Formula & Symmetry & Case & Method & Remark & Surface energy σ [J m-2] \\
\hline
(10$\bar{1}$0)-oriented Ta$_{4}$GaC$_{3}$ surface & P6$_{3}$/mmc, #194 & - & r2SCAN meta-GGA & - & 2.31 \\
SrRh2 & Fd-3m & (331) surface & r2SCAN meta-GGA & - & 1.30 \\
(10$\bar{1}$1)-oriented SrPt$_{2}$B surface & P6$_{2}$22, #180 & - & r2SCAN meta-GGA & - & 1.10 \\
CoCrO$_{4}$ (cobalt chromate) & Cmcm, #63 & (011)-oriented surface & r2SCAN meta-GGA & - & 0.49 \\
(01$\bar{1}$1)-oriented SrCa$_{2}$MgSi$_{2}$O$_{8}$ surface & P$\bar{3}$, #147 & - & r2SCAN meta-GGA & - & 1.15 \\
(103)-oriented Co$_{2}$Al surface & P4/mmm, #123 & - & r2SCAN meta-GGA & - & 2.26 \\
(11$\bar{2}$6)-oriented LiGeCl$_{3}$ surface & R3c, #161 & - & r²SCAN+rVV10 & - & 0.24 \\
As$_{4}$Se$_{4}$ (tetraarsenic tetraselenide) & P2$_{1}$/c, #14 & (021)-oriented surface & r²SCAN+rVV10 & - & 0.18 \\
(0001)-oriented GeMoO$_{2}$ surface & R$\bar{3}$m, #166 & - & r2SCAN meta-GGA & - & 0.76 \\
(100)-oriented RuIn$_{3}$ surface & P4$_{2}$/mnm, #136 & - & r2SCAN meta-GGA & - & 1.25 \\
(21$\bar{3}$2)-oriented Ba$_{3}$Sb$_{2}$P surface & P$\bar{6}$2m, #189 & - & r2SCAN meta-GGA & may be polar & 0.59 \\
(010)-oriented Er$_{3}$Fe$_{2}$Si$_{3}$ surface & Cmcm, #63 & - & r2SCAN meta-GGA & - & 1.16 \\
(101)-oriented LiSi$_{2}$P$_{3}$ surface & Cc, #9 & - & r2SCAN meta-GGA & - & 0.80 \\
(021)-oriented P$_{4}$O$_{3}$S$_{6}$ surface & P2$_{1}$/m, #11 & - & r²SCAN+D4 & - & 0.12 \\
CdAl2O(BO3)2 & R32 & (0001) surface & r2SCAN meta-GGA & - & 0.95 \\
CoF$_{3}$ (cobalt trifluoride) & R$\bar{3}$c, #167 & (10$\bar{1}$4)-oriented surface & r2SCAN meta-GGA & - & 0.52 \\
Fe(C4H8O2)Cl2·2H2O & P21/c & (101) surface & r²SCAN+rVV10 & - & 0.25 \\
(116)-oriented chalcopyrite Ga$_{2}$SbAs surface & - & - & r2SCAN meta-GGA & - & 0.73 \\
(20$\bar{1}$)-oriented CaSbO$_{2}$Cl surface & P2$_{1}$/m, #11 & - & r²SCAN+rVV10 & - & 0.46 \\
(111)-oriented Mn$_{5}$ZnGa$_{4}$ surface & P4/mmm, #123 & - & r2SCAN meta-GGA & - & 1.38 \\
In2AlSb3 & Imm2 & (011) surface & r²SCAN+rVV10 & - & 0.70 \\
Fe5Sn7 & I4mm & (112) surface & r2SCAN meta-GGA & - & 0.78 \\
CaTeO$_{3}$ (calcium tellurite) & P2$_{1}$, #4 & (100)-oriented surface & r2SCAN meta-GGA & - & 0.25 \\
Janus SnSeS & P3m1 & (10-13) surface & r²SCAN+rVV10 & - & 0.36 \\